DFT results

Formula  Symmetry  Method  Result
Cs₃NaW₂O₈  P3̄m1  DFT (r2SCAN)  average volume of cesium atoms by Bader partitioning 34.4 Å3; average volume of sodium atoms by Bader partitioning 9.4 Å3; average volume of tungsten atoms by Bader partitioning 11.6 Å3; average volume of oxygen atoms by Bader partitioning 19.2 Å3
NiAu₂F₈  C2  r2SCAN+U+rVV10  average volume of nickel atoms by Bader partitioning 9.5 Å3; average volume of gold atoms by Bader partitioning 16.5 Å3; average volume of fluorine atoms by Bader partitioning 13.6 Å3
Nd₁₂C₆I₁₇  C2/c  r2SCAN+rVV10  average volume of neodymium atoms by Bader partitioning 20.9 Å3; average volume of carbon atoms by Bader partitioning 16.0 Å3; average volume of iodine atoms by Bader partitioning 47.9 Å3
Ba8AgO2  C2/c  r2SCAN+rVV10  average volume of barium atoms by Bader partitioning 57.9 Å3; average volume of silver atoms by Bader partitioning 58.3 Å3; average volume of oxygen atoms by Bader partitioning 19.1 Å3
Ba₂LaUS₆  P2₁/c  r2SCAN+rVV10  average volume of barium atoms by Bader partitioning 27.6 Å3; average volume of lanthanum atoms by Bader partitioning 20.8 Å3; average volume of uranium atoms by Bader partitioning 18.1 Å3; average volume of sulfur atoms by Bader partitioning 32.2 Å3
Co2TiSi  Fm-3m  DFT (r2SCAN)  average volume of cobalt atoms by Bader partitioning 12.3 Å3; average volume of titanium atoms by Bader partitioning 8.7 Å3; average volume of silicon atoms by Bader partitioning 13.4 Å3
Nb₁₄WMo  Cmmm  DFT (r2SCAN)  average volume of niobium atoms by Bader partitioning 17.4 Å3; average volume of tungsten atoms by Bader partitioning 21.0 Å3; average volume of molybdenum atoms by Bader partitioning 19.1 Å3
Ag5InCl12  P-1  r2SCAN+rVV10  average volume of silver atoms by Bader partitioning 17.4 Å3; average volume of indium atoms by Bader partitioning 13.5 Å3; average volume of chlorine atoms by Bader partitioning 27.7 Å3
YPt₂GaGe  P4/nmm  DFT (r2SCAN)  average volume of yttrium atoms by Bader partitioning 15.7 Å3; average volume of platinum atoms by Bader partitioning 23.6 Å3; average volume of gallium atoms by Bader partitioning 13.8 Å3; average volume of germanium atoms by Bader partitioning 15.1 Å3
Sc₂CoZn₃  R3̄m  DFT (r2SCAN)  average volume of scandium atoms by Bader partitioning 12.0 Å3; average volume of cobalt atoms by Bader partitioning 18.2 Å3; average volume of zinc atoms by Bader partitioning 17.5 Å3
KSr₂BiF₈  I4/mmm  DFT (r2SCAN)  average volume of potassium atoms by Bader partitioning 17.6 Å3; average volume of strontium atoms by Bader partitioning 16.6 Å3; average volume of bismuth atoms by Bader partitioning 16.7 Å3; average volume of fluorine atoms by Bader partitioning 15.5 Å3
P2Te  C2/m  r2SCAN+rVV10  average volume of phosphorus atoms by Bader partitioning 19.8 Å3; average volume of tellurium atoms by Bader partitioning 32.0 Å3